DFT results

rhombohedral Ba$_2$RhCu$_2$ [R$\bar{3}$m, no. 166]
functional: r2SCAN+rVV10
remark: elastically unstable
elastic constant C$_{11}$: 78.9 GPa
elastic constant C$_{12}$: 51.9 GPa
elastic constant C$_{13}$: -0.3 GPa
elastic constant C$_{33}$: 33.3 GPa
elastic constant C$_{44}$: -2.3 GPa
elastic constant C$_{14}$: -1.8 GPa

tetragonal Ra$_3$Nb$_2$S$_7$ [I4/mmm, no. 139]
functional: r2SCAN+rVV10
density of states at the Fermi level with spin-orbit coupling: 0.23 per eV per atom

RbK2AgF4 [Cmcm]
functional: DFT (r2SCAN)
electron effective mass for density of states calculations: 0.66 m_0
effective density of states in the conduction band at 300 K: 1.3e+19 cm^-3
energy separation between the two lowest conduction bands: 0.42 eV
effective mass of holes: 5.4 m_0
DOS effective mass m*$_{DOS}$ (holes): 13 m_0
N$_v$ at 300 K: 1.2e+21 cm^-3

Ag8BiSe6 [R-3]
functional: DFT (r2SCAN)
ε″ (interband, 0.5 eV): 3.7
ε″ (interband, 0.75 eV): 1.8
ε″ (interband, 1 eV): 2.1
ε″ (interband, 1.25 eV): 1.3
ε″ (interband, 1.5 eV): 0.73
ε″ (interband, 2 eV): 6.9

tetragonal Mg$_5$In$_8$Sn [I$\bar{4}$, no. 82]
functional: DFT (r2SCAN)
450 nm reflectance: 80 %
550 nm reflectance: 79 %
633 nm reflectance: 80 %
650 nm reflectance: 80 %

monoclinic Ag$_2$HgGeTeS$_3$ [Cm, no. 8]
functional: hybrid DFT (HSE06)
calculated smallest direct band-gap energy E$_g$,dir: 0.88 eV
calculated band gap in the presence of spin-orbit coupling: 0.80 eV
calculated minimum direct band gap with spin-orbit coupling: 0.86 eV

tetragonal Ti$_8$Ni$_3$Ru [P4/mmm, no. 123]
functional: DFT (r2SCAN)
CIE L*: 80
a* (CIELAB colour): -3
CIELAB b*: 4
CIELAB chroma C*: 5

triclinic C$_4$H$_{10}$NO$_5$P [P$\bar{1}$, no. 2]
functional: r2SCAN+rVV10
number of electrons in occupied 2p states per C atom: 2.7
mean energy of the filled carbon 2p states measured from the valence band edge: -4.35 eV
number of electrons in occupied 1s states per H atom: 0.7
mean energy of the filled hydrogen 1s states measured from the valence band edge: -4.88 eV
number of electrons in occupied 3p states per P atom: 1.2
mean energy of the filled phosphorus 3p states measured from the valence band edge: -5.74 eV

tetragonal Rb$_2$NaMg$_2$H$_7$ [I4/mmm, no. 139]
functional: r2SCAN shifted to the HSE06 gap
photon energy hν at the 1 per micron onset of direct absorption: 4.37 eV
calculated absorption threshold measured from the band-gap energy: 0.15 eV
photon energy hν at the 10 per micron onset of direct absorption: 4.87 eV
direct contribution to the absorption coefficient at 589 nm: 0.00 per μm
ideal solar conversion efficiency of a 0.5 micron thick PV cell without phonon-assisted absorption: 0.0 %

orthorhombic LiTa$_6$O$_{15}$ [Pmc2$_1$, no. 26]
functional: DFT (r2SCAN)
elastic constant C$_{44}$: 79.6 GPa
elastic constant C$_{55}$: 42.9 GPa
elastic constant C$_{66}$: 48.3 GPa

rhombohedral Ra$_2$MnB$_6$O$_{12}$ [R$\bar{3}$, no. 148]
functional: r2SCAN+U
m$_n$* parallel to the (001) plane: 0.54 m_0
conduction-band effective mass along c: 0.37 m_0

Pd4PtSb2 [P4/mmm]
functional: DFT (r2SCAN)
bare intraband plasma frequency ħω_p: 4.97 eV
smallest principal value of unscreened ħω_p: 4.92 eV
plasmonic quality factor −ε$_1$/ε$_2$ at 633 nm: 0.24
solar-weighted absorptance of an optically thick sample: 39 %
visible light transmittance of a 10 nm film: 23 %
energy width ΔE of the hyperbolic window: 0.00 eV